Calculated properties

La$_{3}$Pt$_{9}$AlB$_{2}$ in P-3m1, #164 | PBEsol | electronic DOS in a window of about ±0.4 eV centered on the Fermi energy 0.316 states/eV per atom
Pb$_{2}$TiNbO$_{6}$ in Fm-3m, #225 | HISS | electronic DOS in a window of about ±0.4 eV centered on the Fermi energy 0.229 states/eV per atom
Hf4AlC3 in P63/mmc | LDA | electronic DOS in a window of about ±0.4 eV centered on the Fermi energy 0.222 states/eV per atom
Ta$_{2}$NbVW$_{2}$Mo$_{2}$ in Cmcm, #63 | TPSS | electronic DOS in a window of about ±0.4 eV centered on the Fermi energy 0.772 states/eV per atom
BaAg$_{3}$In$_{4}$ in P4/mmm, #123, V$_{In}^{0}$, 32 atoms per supercell | HSE12 | electronic DOS in a window of about ±0.4 eV centered on the Fermi energy 0.372 states/eV per atom
SnPtS$_{2}$Te$_{2}$ in P3m1, #156 | vdW-DF3-opt1 | electronic DOS in a window of about ±0.4 eV centered on the Fermi energy 0.299 states/eV per atom
HfGe$_{2}$ in C2/c, #15, Ta$_{Hf}$, site fraction 1/10 | HISS | electronic DOS in a window of about ±0.4 eV centered on the Fermi energy 0.273 states/eV per atom
zeta-Cu$_{10}$Sn$_{3}$ in P6$_{3}$/m, #176, Mn$_{Cu}$ (site 1 of 4), site fraction 1/20 | PBEsol | electronic DOS in a window of about ±0.4 eV centered on the Fermi energy 0.288 states/eV per atom | spin polarization P close to the Fermi level -19.65 % | net spin magnetic moment per cell 3.839 Bohr magnetons | max. atomic spin moment m$_{s}$ 3.532 Bohr magnetons
RuPtO$_{4}$ in P2$_{1}$/c, #14, B$_{i}^{0}$, 24 atoms per supercell | PBEsol | electronic DOS in a window of about ±0.4 eV centered on the Fermi energy 0.400 states/eV per atom
ordered In$_{0.75}$Ga$_{0.25}$Te in Pmmm, #47, Te$_{i}^{0}$, 32 atoms per supercell | PBEsol | electronic DOS in a window of about ±0.4 eV centered on the Fermi energy 0.408 states/eV per atom
Ta$_{4}$NiP in P4/mcc, #124 | PBEsol | electronic DOS in a window of about ±0.4 eV centered on the Fermi energy 0.728 states/eV per atom
Au$_{7}$CuIn$_{2}$Sb$_{2}$ in C2/m, #12, Cu$_{i}^{0}$, 24 atoms per supercell | r2SCAN (remark: doubtful: the cells may differ in a second way, such as a distortion that only some of them made, so their differences needn't come from the stated change) | electronic DOS in a window of about ±0.4 eV centered on the Fermi energy 0.375 states/eV per atom
WPt5 in R32 | LAK | electronic DOS in a window of about ±0.4 eV centered on the Fermi energy 0.796 states/eV per atom
W$_{3}$SnS$_{4}$Se$_{4}$ in Pm, #6, P$_{S}$ (site 1 of 4), site fraction 1/8 | r2SCAN+D3(BJ) | electronic DOS in a window of about ±0.4 eV centered on the Fermi energy 0.301 states/eV per atom
Y$_{8}$FeSb$_{3}$Te$_{3}$Se in R-3m, #166 | PBEsol | electronic DOS in a window of about ±0.4 eV centered on the Fermi energy 0.560 states/eV per atom | formation energy referenced to the R-3m phases of Y$_{8}$FeSb$_{3}$Te$_{4}$ and Y$_{8}$FeSb$_{3}$Se$_{4}$ 42.45 meV atom⁻¹
Pt$_{3}$ZnSb$_{2}$ in Cmcm, #63 | HSE12+SOC | electronic DOS in a window of about ±0.4 eV centered on the Fermi energy 0.287 states/eV per atom
YPd$_{3}$S$_{4}$ in Pm-3n, #223 | HSE06 | electronic DOS in a window of about ±0.4 eV centered on the Fermi energy 0.245 states/eV per atom
Ta2WMoN4 in P3m1 | r2SCAN+rVV10 | electronic DOS in a window of about ±0.4 eV centered on the Fermi energy 0.286 states/eV per atom
Mg$_{6}$Ag$_{2}$Ga in P-3m1, #164 | LAK (remark: doubtful) | electronic DOS in a window of about ±0.4 eV centered on the Fermi energy 0.259 states/eV per atom
Au$_{32}$Al$_{15}$Ge in I4/mmm, #139 | LDA | electronic DOS in a window of about ±0.4 eV centered on the Fermi energy 0.235 states/eV per atom
Zr4S5SeTe2 in Pm, As substituting for S (site 5 of 5), 1 in 15 | r2SCAN-L | electronic DOS in a window of about ±0.4 eV centered on the Fermi energy 0.165 states/eV per atom
ScRhNi2B in P4/mmm, neutral Rh vacancy, 30-atom cell | vdW-DF3-opt1 | electronic DOS in a window of about ±0.4 eV centered on the Fermi energy 0.462 states/eV per atom
TiNbPdZn in P4mm, #99 | r2SCAN | electronic DOS in a window of about ±0.4 eV centered on the Fermi energy 0.741 states/eV per atom
NaCl-type ScSe, C$_{Se}$, site fraction 1/16 | LDA | electronic DOS in a window of about ±0.4 eV centered on the Fermi energy 0.615 states/eV per atom